Simulation summary

SnTaCa2O6 [P4/mmm] / LDA / ρ 6.244 g/cm^3 / average distance from each atom to its closest neighbor 2.151 angstrom / a-axis length 5.642 angstrom / lattice constant c 3.975 angstrom / Ca-site bond length averaged over the 12 nearest neighbours 2.818 angstrom
Ga3PAs2 [P3m1], in the unit cell of In3PAs2 / GFN1-xTB (tight binding) / second-order elastic constant C44 22.47 GPa / ν (Hill average) 0.158 / polycrystalline longitudinal sound velocity 3.869 km s⁻¹ / transverse acoustic velocity v_T in polycrystalline form 2.465 km s⁻¹ / Debye temperature from elastic constants 267.1 K